Simulation summary

| compound | symmetry | theory | remark | energy of mixing from BaSrHf2O6 and BaSrTi2O6 in the Cmmm structure [meV/atom] |
|---|---|---|---|---|
| BaSrHfTiO6 | Pmmm, no. 47 | SCAN | doubtful: it includes the strain energy of another functional's geometry | 9.196 |